Simulation summary

Calculations on the initial uptake of bis(ethylbenzene)molybdenum after the inhibitor bis(dimethylamino)dimethylsilane (100 Pa; a layer with a one-molecule gap in each cell wherever it stays) on uncovered TiN(100) compared with amorphous SiO2 having an OH density of 4.1 nm⁻² (under 10 Pa of precursor) with transition-state theory on r²SCAN+rVV10 (no better than guessing on published processes) (remark: this method missed its lab check on sticking probabilities; first steps on ideal surfaces, not a film's selectivity; one patch of a glass that a learned potential made; the slab has a lower form; this approach missed its lab check on selectivity; uptake on SiO2 is rough; uptake on TiN(100) is rough) yield an orders of magnitude in uptake-rate ratio, TiN(100) over SiO2, at 150 °C of 26.4, an orders of magnitude in uptake-rate ratio, TiN(100) over SiO2, at 250 °C of 22.5 and an orders of magnitude in uptake-rate ratio, TiN(100) over SiO2, at 350 °C of 15.4.